Relaxed structures from a DFT study of the reaction O-In(acac)2* + H2O → O-In(OH)(acac)* + Hacac (co-reactant's ligand exchange; following O-H* + In(acac)3 → O-In(acac)2* + Hacac; the grafted In is bonded to one O and two OH of the surface) on hydroxylated β-Ga2O3(010), with 5.8 terminal OH and 5.8 bridging OH per nm²

They can include metastable forms and reference structures, such as a clean host or a free molecule. Learned potentials proposed many of the starting structures, and made any amorphous part.

A slab (C10Ga48H47InO93), relaxed in r2SCAN+rVV10 with the first 64 atoms held:
199
Lattice="11.595 0 0 -2.9132 11.8541 0 0 0 30" pbc="T T F"
H 0.086 2.013 6
H 5.876 2.017 6.003
H 3.481 5.823 6.08
H 9.279 5.826 6.08
H 0.776 6.104 6.14
H 6.575 6.106 6.142
H 3.143 9.469 6.338
H 8.938 9.467 6.337
O 2.661 6.245 6.366
O 8.458 6.245 6.366
O -0.102 5.953 6.536
O 5.697 5.956 6.538
O 8.56 10.249 6.75
O 2.764 10.25 6.752
O -0.211 1.915 6.909
O 5.583 1.913 6.912
H -0.789 7.461 7.334
H 5.008 7.463 7.335
H 4.661 0.448 7.402
H 10.461 0.448 7.402
H -1.98 11.414 7.382
H 3.818 11.414 7.382
H 4.384 3.201 7.571
H 10.173 3.206 7.567
Ga 0.117 4.928 8.009
Ga 5.914 4.929 8.009
Ga 2.827 6.977 7.999
Ga 8.624 6.977 8
O 1.466 0.061 8.066
O 7.262 0.062 8.067
O -1.32 7.886 8.054
O 4.476 7.888 8.054
O 1.3 11.826 8.138
O 7.098 11.827 8.137
O 1.547 3.789 8.156
O 7.344 3.789 8.156
O 4.306 3.982 8.152
O 10.102 3.982 8.155
O 1.374 8.075 8.206
O 7.172 8.075 8.206
Ga 1.709 9.922 8.244
Ga 7.506 9.922 8.244
Ga 1.116 1.959 8.26
Ga 6.912 1.959 8.261
Ga 2.921 4.041 9.534
Ga 8.717 4.042 9.535
Ga 4.236 1.048 9.644
Ga 10.034 1.049 9.644
O 2.686 2.036 9.598
O 8.483 2.036 9.598
O 0.06 5.902 9.586
O 5.857 5.903 9.587
O 2.857 5.961 9.554
O 8.654 5.961 9.554
Ga -0.03 7.827 9.558
Ga 5.768 7.827 9.558
O 0.17 9.834 9.603
O 5.967 9.835 9.604
Ga -1.381 10.825 9.586
Ga 4.416 10.825 9.586
O 2.834 9.941 9.747
O 8.632 9.941 9.747
O 0.026 1.931 9.768
O 5.823 1.93 9.769
O 4.158 3.977 11.043
O 4.511 7.884 11.044
O 1.541 3.851 11.122
O 7.334 3.856 11.136
O 9.94 3.983 11.058
Ga -0.04 4.839 11.07
Ga 5.762 4.859 11.096
Ga 2.899 7.014 11.058
Ga 8.706 7.007 11.072
O -1.279 7.877 11.062
O 1.332 8.015 11.144
O 7.13 8.01 11.134
O 4.27 0.043 11.183
O 10.071 0.045 11.185
Ga 1.327 1.871 11.212
Ga 7.121 1.874 11.219
Ga 1.548 9.986 11.21
Ga 7.345 9.989 11.21
O -1.406 11.814 11.153
O 4.396 11.816 11.157
Ga 2.982 4.044 12.54
O 2.765 2.06 12.639
Ga 8.756 4.059 12.571
O 0.063 5.89 12.578
O 5.833 5.901 12.615
O 2.837 5.962 12.567
O 8.622 5.977 12.594
Ga -0.117 7.81 12.613
Ga 5.689 7.815 12.564
O 0.093 9.802 12.646
O 5.897 9.802 12.64
Ga 4.342 1.068 12.718
Ga 10.132 1.071 12.72
O 0.149 1.932 12.722
O 5.959 1.92 12.741
O 8.557 2.066 12.66
O 8.516 9.92 12.741
O 2.704 9.952 12.748
Ga -1.477 10.805 12.7
Ga 4.323 10.811 12.711
O 4.262 4.005 14.005
O 10.032 4.021 14.035
O 4.397 7.9 14.037
O 1.581 3.873 14.139
Ga 0.031 4.878 14.089
Ga 2.839 6.984 14.088
Ga 8.653 6.969 14.146
O -1.321 7.783 14.114
O 10.073 0.039 14.242
Ga 1.377 1.876 14.227
Ga 7.189 1.899 14.248
O 7.398 3.922 14.173
Ga 5.843 4.927 14.19
O 1.28 7.951 14.164
O 7.085 7.955 14.151
Ga 1.42 9.977 14.215
Ga 7.26 9.967 14.222
O -1.461 11.826 14.241
O 4.277 0.059 14.254
O 4.364 11.822 14.268
Ga 3.118 3.957 15.446
Ga 8.9 4.015 15.541
Ga 5.585 7.828 15.497
O 0.029 9.733 15.547
O -0.002 1.978 15.64
O 5.816 2.049 15.648
O 2.746 2.121 15.594
O 8.551 2.153 15.628
O 2.767 5.864 15.596
O 5.87 9.701 15.56
O 0.139 5.851 15.693
O 8.576 5.906 15.679
O 5.685 5.956 15.677
Ga -0.162 7.85 15.702
Ga 9.988 1.035 15.802
Ga 4.23 1.074 15.804
O 8.543 9.907 15.767
O 2.7 9.955 15.774
Ga -1.402 10.821 15.799
Ga 4.408 10.765 15.793
H 1.843 5.941 15.922
H -0.03 2.737 16.245
H -0.439 5.34 16.335
H 9.136 6.421 16.349
H 6.098 2.577 16.422
H 2.196 10.52 16.428
H 8.001 10.355 16.463
H 2.072 8.59 16.73
O 10.232 4.074 16.901
O -1.502 7.55 16.985
H 9.495 8.307 17.03
O 4.019 3.961 17.104
O 1.418 7.946 17.073
O 4.731 7.774 17.203
O 4.473 0.038 17.275
O 10.216 0.005 17.274
O -1.205 11.591 17.416
O 4.554 11.464 17.451
O 6.75 4.014 17.627
H 1.945 7.258 17.56
H 0.68 11.694 17.648
H 0.893 0.163 17.705
In 5.163 5.69 17.745
H 6.43 11.669 17.66
H 3.557 3.499 17.813
H 9.853 4.339 17.751
H 5.066 8.438 17.817
H 3.703 11.799 17.762
H 8.113 1.863 18.016
H 0.352 4.876 18.46
O 2.892 6.166 18.479
O 6.948 6.739 18.478
C 7.587 3.849 18.584
C 7.929 2.433 18.926
H 0.411 6.554 18.99
C 0.731 5.543 19.243
C 7.88 6.258 19.19
C 8.196 4.889 19.294
C 2.231 5.433 19.276
H 9.511 7.592 19.295
H 7.054 1.979 19.403
H 8.779 2.35 19.602
O 5.1 4.975 19.777
H 8.921 4.61 20.049
C 8.711 7.244 19.957
C 2.805 4.504 20.164
H 0.279 5.234 20.185
H 8.105 8.103 20.24
C 4.175 4.369 20.406
H 2.131 3.934 20.788
H 9.169 6.796 20.838
H 5.264 2.673 21.083
C 4.644 3.463 21.51
H 3.823 3.016 22.066
H 5.28 4.035 22.188

A slab (C10Ga48H45InO92), relaxed in r2SCAN+rVV10 with the first 64 atoms held:
196
Lattice="11.595 0 0 -2.9132 11.8541 0 0 0 30" pbc="T T F"
H 0.086 2.013 6
H 5.876 2.017 6.003
H 3.481 5.823 6.08
H 9.279 5.826 6.08
H 0.776 6.104 6.14
H 6.575 6.106 6.142
H 3.143 9.469 6.338
H 8.938 9.467 6.337
O 2.661 6.245 6.366
O 8.458 6.245 6.366
O -0.102 5.953 6.536
O 5.697 5.956 6.538
O 8.56 10.249 6.75
O 2.764 10.25 6.752
O -0.211 1.915 6.909
O 5.583 1.913 6.912
H -0.789 7.461 7.334
H 5.008 7.463 7.335
H 4.661 0.448 7.402
H 10.461 0.448 7.402
H -1.98 11.414 7.382
H 3.818 11.414 7.382
H 4.384 3.201 7.571
H 10.173 3.206 7.567
Ga 0.117 4.928 8.009
Ga 5.914 4.929 8.009
Ga 2.827 6.977 7.999
Ga 8.624 6.977 8
O 1.466 0.061 8.066
O 7.262 0.062 8.067
O -1.32 7.886 8.054
O 4.476 7.888 8.054
O 1.3 11.826 8.138
O 7.098 11.827 8.137
O 1.547 3.789 8.156
O 7.344 3.789 8.156
O 4.306 3.982 8.152
O 10.102 3.982 8.155
O 1.374 8.075 8.206
O 7.172 8.075 8.206
Ga 1.709 9.922 8.244
Ga 7.506 9.922 8.244
Ga 1.116 1.959 8.26
Ga 6.912 1.959 8.261
Ga 2.921 4.041 9.534
Ga 8.717 4.042 9.535
Ga 4.236 1.048 9.644
Ga 10.034 1.049 9.644
O 2.686 2.036 9.598
O 8.483 2.036 9.598
O 0.06 5.902 9.586
O 5.857 5.903 9.587
O 2.857 5.961 9.554
O 8.654 5.961 9.554
Ga -0.03 7.827 9.558
Ga 5.768 7.827 9.558
O 0.17 9.834 9.603
O 5.967 9.835 9.604
Ga -1.381 10.825 9.586
Ga 4.416 10.825 9.586
O 2.834 9.941 9.747
O 8.632 9.941 9.747
O 0.026 1.931 9.768
O 5.823 1.93 9.769
O 4.156 3.988 11.048
O 4.51 7.876 11.039
O 7.336 3.849 11.13
O 1.545 3.856 11.128
O 9.942 3.975 11.053
Ga -0.041 4.837 11.07
Ga 5.766 4.855 11.091
Ga 2.896 7.007 11.07
Ga 8.711 7.008 11.071
O -1.28 7.887 11.06
O 1.33 8.013 11.144
O 7.134 8.009 11.132
O -1.401 11.818 11.148
O 4.268 0.044 11.19
O 10.074 0.047 11.184
Ga 1.334 1.875 11.21
Ga 7.116 1.869 11.217
Ga 1.551 9.984 11.21
Ga 7.342 9.991 11.21
O 4.394 11.813 11.159
Ga 5.697 7.808 12.546
O 2.773 2.068 12.642
Ga 2.986 4.058 12.55
Ga 8.758 4.055 12.562
O 0.047 5.896 12.571
O 5.857 5.893 12.607
O 2.82 5.976 12.595
O 8.638 5.972 12.59
Ga -0.121 7.811 12.616
O 5.9 9.798 12.635
Ga 4.335 1.051 12.738
Ga 10.14 1.078 12.715
O 0.156 1.941 12.721
O 5.946 1.92 12.739
O 8.555 2.056 12.656
O 0.099 9.799 12.655
O 2.703 9.943 12.74
O 8.517 9.932 12.738
Ga -1.47 10.801 12.688
Ga 4.324 10.798 12.71
O 10.061 3.988 14.013
O 4.231 4.065 14.034
O 4.435 7.854 14.014
O 7.416 3.919 14.147
Ga 0.031 4.912 14.099
Ga 2.841 6.995 14.129
Ga 8.667 6.957 14.143
O -1.331 7.813 14.11
O 10.078 0.054 14.239
Ga 1.379 1.885 14.22
Ga 7.194 1.895 14.227
O 1.575 3.901 14.161
Ga 5.85 4.913 14.18
O 1.263 7.929 14.186
O 7.122 7.973 14.151
Ga 1.425 9.947 14.228
Ga 7.284 9.986 14.228
O -1.45 11.831 14.216
O 4.295 0.031 14.287
O 4.348 11.815 14.267
O 2.761 2.125 15.541
Ga 3.06 3.982 15.473
Ga 8.942 3.997 15.509
Ga 5.627 7.847 15.456
O 5.897 9.725 15.546
O 5.802 2.117 15.588
O 8.532 2.152 15.638
O 0.049 9.725 15.584
O 2.823 9.768 15.595
O 0.016 1.945 15.688
O 0.08 5.883 15.675
O 2.882 5.929 15.678
O 8.599 5.872 15.671
O 5.818 5.962 15.669
Ga -0.18 7.834 15.723
Ga 9.976 1.03 15.809
Ga 4.242 1.072 15.809
O 8.569 9.964 15.805
Ga 4.403 10.753 15.787
Ga -1.361 10.856 15.788
H -0.082 2.751 16.228
H 9.143 6.414 16.339
H 6.171 2.402 16.44
H -0.422 5.361 16.353
H 2.32 6.294 16.395
H 2.537 9.263 16.368
H 8.019 10.428 16.491
H 9.339 8.355 16.781
O 10.25 4.012 16.888
O -1.634 7.625 16.93
O 3.866 4.008 17.157
O 1.311 7.685 17.248
O 4.8 7.807 17.156
H 1.242 0.744 17.276
O -1.126 11.803 17.307
O 7.195 11.837 17.273
O 4.402 11.455 17.443
O 4.523 0.595 17.526
H 4.099 3.157 17.545
In 5.14 5.665 17.629
H 6.309 11.665 17.632
H 3.511 11.761 17.686
H 9.902 4.17 17.773
H 5.165 8.455 17.769
H 3.649 0.324 17.855
H 0.587 10.17 17.925
O 6.409 3.896 18.015
H 8.038 1.865 18.076
C 1.286 8.24 18.408
H -0.676 9.059 18.39
C 0.34 9.375 18.627
C 7.401 3.756 18.815
O 3.366 6.065 18.75
O 6.671 6.625 18.823
C 7.852 2.349 19.036
H 9.308 7.513 19.219
C 8.069 4.807 19.45
C 7.713 6.163 19.391
H 7.035 1.79 19.5
C 2.12 7.921 19.496
C 3.126 6.962 19.618
H 0.382 9.764 19.641
H 8.74 2.28 19.662
C 8.623 7.179 20.008
H 8.922 4.551 20.064
H 8.053 8.043 20.348
H 1.981 8.555 20.361
H 5.002 7.25 20.57
H 9.216 6.763 20.821
C 3.983 6.97 20.855
H 4.033 5.959 21.265
H 3.627 7.66 21.615

A slab (C5Ga48H39InO91), relaxed in r2SCAN+rVV10 with the first 64 atoms held:
184
Lattice="11.595 0 0 -2.9132 11.8541 0 0 0 30" pbc="T T F"
H 0.086 2.013 6
H 5.876 2.017 6.003
H 3.481 5.823 6.08
H 9.279 5.826 6.08
H 0.776 6.104 6.14
H 6.575 6.106 6.142
H 3.143 9.469 6.338
H 8.938 9.467 6.337
O 2.661 6.245 6.366
O 8.458 6.245 6.366
O -0.102 5.953 6.536
O 5.697 5.956 6.538
O 8.56 10.249 6.75
O 2.764 10.25 6.752
O -0.211 1.915 6.909
O 5.583 1.913 6.912
H -0.789 7.461 7.334
H 5.008 7.463 7.335
H 4.661 0.448 7.402
H 10.461 0.448 7.402
H -1.98 11.414 7.382
H 3.818 11.414 7.382
H 4.384 3.201 7.571
H 10.173 3.206 7.567
Ga 0.117 4.928 8.009
Ga 5.914 4.929 8.009
Ga 2.827 6.977 7.999
Ga 8.624 6.977 8
O 1.466 0.061 8.066
O 7.262 0.062 8.067
O -1.32 7.886 8.054
O 4.476 7.888 8.054
O 1.3 11.826 8.138
O 7.098 11.827 8.137
O 1.547 3.789 8.156
O 7.344 3.789 8.156
O 4.306 3.982 8.152
O 10.102 3.982 8.155
O 1.374 8.075 8.206
O 7.172 8.075 8.206
Ga 1.709 9.922 8.244
Ga 7.506 9.922 8.244
Ga 1.116 1.959 8.26
Ga 6.912 1.959 8.261
Ga 2.921 4.041 9.534
Ga 8.717 4.042 9.535
Ga 4.236 1.048 9.644
Ga 10.034 1.049 9.644
O 2.686 2.036 9.598
O 8.483 2.036 9.598
O 0.06 5.902 9.586
O 5.857 5.903 9.587
O 2.857 5.961 9.554
O 8.654 5.961 9.554
Ga -0.03 7.827 9.558
Ga 5.768 7.827 9.558
O 0.17 9.834 9.603
O 5.967 9.835 9.604
Ga -1.381 10.825 9.586
Ga 4.416 10.825 9.586
O 2.834 9.941 9.747
O 8.632 9.941 9.747
O 0.026 1.931 9.768
O 5.823 1.93 9.769
O -1.282 7.876 11.045
O 4.503 7.889 11.049
O 1.538 3.855 11.133
O 7.334 3.852 11.136
O 4.142 3.985 11.055
O 9.934 3.978 11.074
Ga -0.05 4.835 11.071
Ga 5.76 4.844 11.078
Ga 2.907 6.991 11.081
Ga 8.696 7.012 11.06
O 1.336 8.001 11.14
O 7.126 8.015 11.131
O 4.393 11.821 11.149
O 4.277 0.042 11.184
O 10.072 0.048 11.185
Ga 1.326 1.872 11.221
Ga 7.124 1.881 11.218
Ga 1.554 9.987 11.208
Ga 7.35 9.991 11.207
O -1.398 11.816 11.154
O 2.762 2.053 12.648
Ga 2.961 4.047 12.565
Ga 8.766 4.054 12.618
O 0.049 5.876 12.59
O 5.824 5.906 12.58
O 2.847 5.977 12.619
O 8.614 5.973 12.572
Ga -0.091 7.796 12.559
Ga 5.67 7.821 12.572
O 0.109 9.79 12.645
O 5.902 9.805 12.639
Ga 4.343 1.068 12.719
Ga 10.142 1.076 12.719
O 0.156 1.94 12.74
O 5.958 1.923 12.744
O 8.563 2.062 12.656
O 2.723 9.915 12.733
O 8.523 9.945 12.731
Ga -1.459 10.808 12.704
Ga 4.326 10.805 12.69
O 4.254 3.957 14.006
O -1.356 7.855 14.016
O 9.973 4.06 14.122
Ga 0.005 4.841 14.101
Ga 5.831 4.881 14.108
Ga 8.656 6.973 14.096
O 4.453 7.905 14.111
O 7.112 7.981 14.101
O 4.278 0.014 14.23
O 10.082 0.044 14.239
Ga 7.221 1.901 14.23
O 1.583 3.875 14.173
O 7.389 3.915 14.163
Ga 2.894 6.987 14.167
O 1.289 7.932 14.19
Ga 1.458 9.942 14.212
Ga 7.257 9.996 14.207
O 4.376 11.812 14.232
Ga 1.399 1.892 14.258
O -1.432 11.828 14.254
Ga 3.189 3.977 15.517
Ga 5.809 7.809 15.514
Ga -0.265 7.864 15.533
O 2.813 2.132 15.612
O 8.57 2.133 15.616
O 5.595 5.935 15.557
O 0.067 9.715 15.582
O 5.855 9.707 15.598
O 5.886 1.931 15.714
O 0.037 1.964 15.676
Ga 8.787 4.047 15.723
O 0.15 5.924 15.651
O 2.737 5.86 15.67
O 8.622 6.013 15.661
O 2.755 9.846 15.735
O 8.554 9.893 15.714
Ga 4.249 1.007 15.786
Ga 10.011 1.044 15.8
Ga -1.394 10.805 15.797
Ga 4.391 10.775 15.765
H 1.773 5.897 15.889
H -0.095 2.789 16.19
H -0.4 5.404 16.321
H 6.449 1.56 16.424
H 9.108 6.514 16.367
H 8.014 10.262 16.449
H 2.206 10.218 16.456
O 10.376 4.095 16.835
O -1.254 7.557 17.065
O 4.134 4.047 17.154
O 7.494 4.215 17.224
O 4.411 0.049 17.319
O 10.184 0.003 17.275
O 6.559 7.522 17.264
O 4.365 11.784 17.287
H -1.621 8.353 17.46
O -1.245 11.504 17.45
H 4.137 3.206 17.621
In 5.788 5.472 17.575
H 0.867 0.124 17.707
H 7.411 3.374 17.686
H 0.6 11.735 17.664
H 3.503 11.69 17.721
H 6.397 11.735 17.676
H 10.144 4.173 17.766
H 6.317 8.201 17.902
O 4.152 6.735 18.294
H 1.373 6.589 18.451
H 2.127 8.119 18.873
C 3.345 6.4 19.21
C 2.009 7.083 19.194
O 5.826 4.768 19.58
C 3.619 5.445 20.209
H 1.497 7.041 20.154
C 4.803 4.724 20.355
H 2.848 5.273 20.948
H 5.099 2.771 21.145
C 4.953 3.787 21.519
H 5.854 4.052 22.075
H 4.093 3.806 22.185

A slab (C5Ga48H39InO91), relaxed in r2SCAN+rVV10 with the first 64 atoms held:
184
Lattice="11.595 0 0 -2.9132 11.8541 0 0 0 30" pbc="T T F"
H 0.086 2.013 6
H 5.876 2.017 6.003
H 3.481 5.823 6.08
H 9.279 5.826 6.08
H 0.776 6.104 6.14
H 6.575 6.106 6.142
H 3.143 9.469 6.338
H 8.938 9.467 6.337
O 2.661 6.245 6.366
O 8.458 6.245 6.366
O -0.102 5.953 6.536
O 5.697 5.956 6.538
O 8.56 10.249 6.75
O 2.764 10.25 6.752
O -0.211 1.915 6.909
O 5.583 1.913 6.912
H -0.789 7.461 7.334
H 5.008 7.463 7.335
H 4.661 0.448 7.402
H 10.461 0.448 7.402
H -1.98 11.414 7.382
H 3.818 11.414 7.382
H 4.384 3.201 7.571
H 10.173 3.206 7.567
Ga 0.117 4.928 8.009
Ga 5.914 4.929 8.009
Ga 2.827 6.977 7.999
Ga 8.624 6.977 8
O 1.466 0.061 8.066
O 7.262 0.062 8.067
O -1.32 7.886 8.054
O 4.476 7.888 8.054
O 1.3 11.826 8.138
O 7.098 11.827 8.137
O 1.547 3.789 8.156
O 7.344 3.789 8.156
O 4.306 3.982 8.152
O 10.102 3.982 8.155
O 1.374 8.075 8.206
O 7.172 8.075 8.206
Ga 1.709 9.922 8.244
Ga 7.506 9.922 8.244
Ga 1.116 1.959 8.26
Ga 6.912 1.959 8.261
Ga 2.921 4.041 9.534
Ga 8.717 4.042 9.535
Ga 4.236 1.048 9.644
Ga 10.034 1.049 9.644
O 2.686 2.036 9.598
O 8.483 2.036 9.598
O 0.06 5.902 9.586
O 5.857 5.903 9.587
O 2.857 5.961 9.554
O 8.654 5.961 9.554
Ga -0.03 7.827 9.558
Ga 5.768 7.827 9.558
O 0.17 9.834 9.603
O 5.967 9.835 9.604
Ga -1.381 10.825 9.586
Ga 4.416 10.825 9.586
O 2.834 9.941 9.747
O 8.632 9.941 9.747
O 0.026 1.931 9.768
O 5.823 1.93 9.769
O -1.281 7.878 11.047
O 4.503 7.889 11.048
O 7.335 3.85 11.135
O 1.536 3.856 11.129
O 4.142 3.985 11.05
O 9.935 3.977 11.073
Ga -0.051 4.837 11.071
Ga 5.761 4.84 11.074
Ga 2.905 6.997 11.077
Ga 8.698 7.012 11.061
O 1.335 8.008 11.142
O 7.127 8.013 11.129
O 4.274 0.046 11.19
O 10.074 0.046 11.183
Ga 1.327 1.87 11.219
Ga 7.126 1.876 11.216
Ga 1.556 9.993 11.212
Ga 7.348 9.99 11.207
O -1.399 11.815 11.155
O 4.397 11.815 11.154
O 2.761 2.056 12.648
Ga 2.954 4.053 12.552
Ga 8.765 4.05 12.614
O 0.047 5.882 12.588
O 5.826 5.903 12.575
O 2.837 5.982 12.612
O 8.617 5.969 12.57
Ga -0.091 7.803 12.562
Ga 5.672 7.818 12.568
O 5.902 9.799 12.637
Ga 4.346 1.073 12.729
Ga 10.144 1.07 12.72
O 0.155 1.942 12.735
O 5.968 1.916 12.737
O 8.568 2.059 12.655
O 0.111 9.795 12.655
O 2.719 9.924 12.741
O 8.524 9.937 12.729
Ga -1.461 10.807 12.704
Ga 4.329 10.804 12.702
O 4.238 3.982 13.991
O -1.358 7.846 14.022
O 9.972 4.071 14.124
Ga 0.001 4.851 14.099
Ga 5.83 4.875 14.099
Ga 8.658 6.956 14.102
O 4.451 7.887 14.107
O 7.115 7.964 14.103
O 10.086 0.035 14.236
Ga 7.233 1.879 14.231
O 1.576 3.884 14.164
O 7.395 3.92 14.158
Ga 2.884 6.985 14.163
O 1.286 7.936 14.196
Ga 1.465 9.964 14.229
Ga 7.266 9.985 14.209
O 4.289 0.041 14.259
Ga 1.39 1.891 14.252
O -1.432 11.829 14.251
O 4.371 11.803 14.253
Ga 3.168 3.976 15.49
Ga 5.798 7.8 15.504
Ga -0.263 7.873 15.533
O 5.833 2.014 15.595
O 2.778 2.141 15.617
O 8.581 2.125 15.6
O 5.606 5.917 15.564
O 0.07 9.722 15.59
O 5.87 9.693 15.571
O 0.022 1.97 15.662
Ga 8.778 4.033 15.706
O 0.149 5.923 15.659
O 2.737 5.863 15.68
O 8.606 6.006 15.68
O 2.765 9.85 15.731
O 8.567 9.892 15.721
Ga 10.009 1.026 15.803
Ga 4.246 1.052 15.811
Ga -1.387 10.817 15.802
Ga 4.412 10.767 15.793
H 1.772 5.904 15.899
H -0.104 2.789 16.18
H 6.14 2.574 16.325
H -0.407 5.416 16.327
H 9.127 6.5 16.368
H 8.024 10.277 16.448
H 2.24 10.204 16.476
O 10.336 4.1 16.855
O 4.198 3.964 17.095
O 7.344 4.096 17.127
O -1.255 7.553 17.063
O 4.461 0.11 17.338
O 6.409 7.532 17.311
O 7.305 11.848 17.277
H -1.642 8.347 17.445
O -1.227 11.54 17.444
O 4.52 11.524 17.427
In 5.738 5.468 17.59
H 0.87 0.132 17.704
H 6.426 11.697 17.664
H 0.66 11.772 17.693
H 3.649 11.83 17.716
H 3.839 3.395 17.783
H 10.13 4.173 17.791
H 7.535 3.501 17.86
H 6.142 8.218 17.931
O 4.091 6.553 18.515
H 1.42 6.484 18.589
C 3.337 6.053 19.402
C 1.971 6.664 19.517
O 5.954 4.64 19.551
H 2.069 7.747 19.611
C 4.962 4.397 20.327
C 3.703 4.999 20.263
H 1.398 6.271 20.354
H 5.477 2.417 20.903
H 2.968 4.674 20.985
C 5.234 3.368 21.384
H 6.114 3.668 21.955
H 4.392 3.226 22.057

A slab (C5Ga48H39InO91), relaxed in r2SCAN+rVV10 with the first 64 atoms held:
184
Lattice="11.595 0 0 -2.9132 11.8541 0 0 0 30" pbc="T T F"
H 0.086 2.013 6
H 5.876 2.017 6.003
H 3.481 5.823 6.08
H 9.279 5.826 6.08
H 0.776 6.104 6.14
H 6.575 6.106 6.142
H 3.143 9.469 6.338
H 8.938 9.467 6.337
O 2.661 6.245 6.366
O 8.458 6.245 6.366
O -0.102 5.953 6.536
O 5.697 5.956 6.538
O 2.764 10.25 6.752
O 8.56 10.249 6.75
O -0.211 1.915 6.909
O 5.583 1.913 6.912
H -0.789 7.461 7.334
H 5.008 7.463 7.335
H 4.661 0.448 7.402
H 10.461 0.448 7.402
H -1.98 11.414 7.382
H 3.818 11.414 7.382
H 4.384 3.201 7.571
H 10.173 3.206 7.567
Ga 0.117 4.928 8.009
Ga 5.914 4.929 8.009
Ga 2.827 6.977 7.999
Ga 8.624 6.977 8
O 1.466 0.061 8.066
O 7.262 0.062 8.067
O -1.32 7.886 8.054
O 4.476 7.888 8.054
O 1.3 11.826 8.138
O 7.098 11.827 8.137
O 1.547 3.789 8.156
O 7.344 3.789 8.156
O 4.306 3.982 8.152
O 10.102 3.982 8.155
O 1.374 8.075 8.206
O 7.172 8.075 8.206
Ga 1.709 9.922 8.244
Ga 7.506 9.922 8.244
Ga 1.116 1.959 8.26
Ga 6.912 1.959 8.261
Ga 2.921 4.041 9.534
Ga 8.717 4.042 9.535
Ga 4.236 1.048 9.644
Ga 10.034 1.049 9.644
O 2.686 2.036 9.598
O 8.483 2.036 9.598
O 0.06 5.902 9.586
O 5.857 5.903 9.587
O 2.857 5.961 9.554
O 8.654 5.961 9.554
Ga -0.03 7.827 9.558
Ga 5.768 7.827 9.558
O 0.17 9.834 9.603
O 5.967 9.835 9.604
Ga -1.381 10.825 9.586
Ga 4.416 10.825 9.586
O 2.834 9.941 9.747
O 8.632 9.941 9.747
O 0.026 1.931 9.768
O 5.823 1.93 9.769
O -1.283 7.877 11.046
O 4.501 7.888 11.048
O 7.336 3.849 11.136
O 1.537 3.856 11.132
O 4.143 3.984 11.05
O 9.938 3.975 11.071
Ga -0.05 4.841 11.078
Ga 5.763 4.839 11.072
Ga 2.902 6.995 11.078
Ga 8.698 7.01 11.063
O 1.334 8.006 11.14
O 7.126 8.013 11.13
O 4.275 0.046 11.188
O 10.073 0.048 11.183
Ga 1.327 1.872 11.219
Ga 7.127 1.876 11.215
Ga 1.554 9.991 11.21
Ga 7.347 9.991 11.206
O -1.398 11.818 11.152
O 4.397 11.816 11.153
Ga 2.958 4.05 12.554
Ga 8.776 4.047 12.615
O 0.043 5.882 12.596
O 5.823 5.903 12.573
O 2.837 5.979 12.616
O 8.616 5.964 12.573
Ga -0.097 7.803 12.565
Ga 5.67 7.819 12.568
O 0.109 9.8 12.649
O 5.902 9.801 12.637
Ga 4.346 1.072 12.725
Ga 10.146 1.072 12.718
O 0.158 1.939 12.738
O 5.968 1.913 12.735
O 2.76 2.054 12.652
O 8.568 2.057 12.655
O 2.719 9.924 12.738
O 8.523 9.951 12.726
Ga -1.459 10.813 12.703
Ga 4.328 10.803 12.7
O 4.242 3.96 13.993
O -1.374 7.871 14.016
O 9.984 4.054 14.12
Ga 0.009 4.87 14.128
Ga 5.825 4.866 14.089
Ga 8.662 6.951 14.105
O 4.45 7.893 14.111
O 7.126 7.973 14.092
O 10.084 0.041 14.237
Ga 7.231 1.877 14.227
O 1.585 3.89 14.175
O 7.394 3.913 14.163
Ga 2.868 6.995 14.154
O 1.279 7.944 14.175
Ga 1.458 9.952 14.221
Ga 7.272 9.993 14.205
O 4.289 0.034 14.253
Ga 1.389 1.893 14.256
O -1.426 11.829 14.256
O 4.367 11.802 14.253
Ga 3.149 3.974 15.489
O 5.648 5.929 15.546
Ga 5.82 7.812 15.49
Ga -0.275 7.852 15.537
O 5.831 2.008 15.599
O 2.781 2.139 15.634
O 8.568 2.119 15.608
O 2.786 5.851 15.639
O 0.08 5.954 15.641
O 0.073 9.706 15.595
O 5.874 9.7 15.572
O 0.027 1.967 15.672
Ga 8.79 4.024 15.694
O 8.596 5.988 15.68
O 2.757 9.851 15.736
O 8.561 9.908 15.729
Ga 4.244 1.041 15.801
Ga 10.009 1.033 15.804
Ga -1.38 10.806 15.8
Ga 4.41 10.763 15.788
H -0.103 2.787 16.189
H 6.151 2.558 16.33
H -0.439 5.463 16.328
H 9.115 6.493 16.366
H 8.019 10.319 16.445
H 3.135 6.248 16.469
H 2.226 10.253 16.455
O 10.31 4.055 16.871
O 4.181 4.01 17.12
O -1.318 7.578 17.055
O 7.331 4.069 17.176
O 4.461 0.092 17.328
O 6.512 7.54 17.274
O 7.295 11.848 17.276
H -1.757 8.372 17.378
O -1.211 11.53 17.443
O 4.51 11.499 17.436
In 5.78 5.488 17.55
H 0.905 0.159 17.693
H 3.949 3.304 17.731
H 6.412 11.694 17.654
H 0.657 11.756 17.677
H 3.64 11.816 17.716
H 10.092 4.134 17.803
H 7.546 3.439 17.872
O 3.923 6.699 17.886
H 6.341 8.267 17.88
H 1.312 7.098 18.322
H 2.211 8.607 18.317
C 2.041 7.69 18.886
C 3.327 6.93 18.987
O 5.788 5.291 19.649
H 1.614 7.936 19.856
C 3.803 6.512 20.24
C 4.948 5.752 20.502
H 3.213 6.796 21.099
C 5.277 5.405 21.924
H 5.335 4.319 22.022
H 6.266 5.798 22.163
H 4.549 5.797 22.63
